Formula & Case & Theory & Remark & Result \\
\hline
reaction Al(C2H5)3* → Al(C2H5)2* + C2H5* on Al-terminated RuAl(100) precovered with 2.5 Me-amd per nm² & 1.61 nm² cell, Me-amd: N,N'-dimethylacetamidinate & rev-vdW-DF2 & this method missed its lab check on clean surfaces' barriers; the layer rearranges into a higher form than its reference, and a lower one may exist & activation energy (Ea) relative to the adsorbed reactant state 0.88 eV; transition-state energy relative to the gas-phase reactant -0.10 eV \\
step SiBr3N(CH3)2* → N(CH3)2* + SiBr3* on the tetragonal polymorph of MoSi2, (110) facet, Mo/Si-terminated & - & RPBE//rev-vdW-DF2 & an adsorbate has partly split; only an estimate, as no saddle converged & activation energy (Ea) relative to the adsorbed reactant state 1.11 eV \\
the reaction CH3CH2I* → CH3CHI* + H* on Ru(0001) precovered with 1.3 PhEt per nm² & 1.59 nm² cell, PhEt: ethylbenzene & optB88-vdW//rev-vdW-DF2 & the same calculation in rev-vdW-DF2 missed its lab check on clean surfaces' barriers; further bonds break past the saddle; the top lies below the separated reactants or products & activation energy (Ea) relative to the adsorbed reactant state 0.99 eV \\
reaction H2* → 2 H* on Al/Cu-terminated η2-CuAl(001) (axes b < c < a) & - & r2SCAN+rVV10//rev-vdW-DF2 & the same calculation in rev-vdW-DF2 missed its lab check & activation energy (Ea) relative to the adsorbed reactant state 0.64 eV; transition-state energy relative to the gas-phase reactant 0.59 eV \\
reaction CCHCHCHC* → CHCHCHC* + C* on Ru/Si-terminated CsCl-type RuSi(110) precovered with 14.4 Si per nm² & supercell area of 0.97 nm² & optB88-vdW//rev-vdW-DF2 & the same calculation in rev-vdW-DF2 missed its lab check on clean surfaces' barriers; the surface itself rearranges; the barrier may be too high, as the path starts above the reactants' lowest state; the layer rearranges into a higher form than its reference, and a lower one may exist & activation energy (Ea) relative to the adsorbed reactant state 1.66 eV; Ea,rev (from separately adsorbed products) 1.17 eV \\
the reaction HCOOH* → CHOH* + O* on Ir(111) precovered with 3.1 acac per nm² & 1.61 nm² cell, acac: acetylacetonate & r2SCAN+rVV10//rev-vdW-DF2 & the same calculation in rev-vdW-DF2 missed its lab check on clean surfaces' barriers; the layer rearranges into a lower form than its reference; the layer has a lower arrangement that the search missed; counts from the reactant's rearranged layer; the top may be too high, as its layer is in a higher form than the reactant's; the search may have missed a lower arrangement of the layer & activation energy (Ea) relative to the adsorbed reactant state 1.56 eV; Ea,rev (from separately adsorbed products) 0.60 eV \\
dissociation HfCl* → Hf* + Cl* on Hf/N-terminated HfN(100) & - & rev-vdW-DF2 & this method missed its lab check & activation energy (Ea) relative to the adsorbed reactant state 0.78 eV \\
reaction Mo((CH3)3CN)2Cl2* → Mo(CH3C(CH2)(CH3)N)((CH3)3CN)Cl2* + H* on Mo(110) precovered with 6.8 Cl per nm² & supercell area of 1.75 nm² & optB88-vdW//rev-vdW-DF2 & the same calculation in rev-vdW-DF2 missed its lab check on clean surfaces' barriers; a ligand has nearly left the adsorbed molecule & activation energy (Ea) relative to the adsorbed reactant state 1.01 eV \\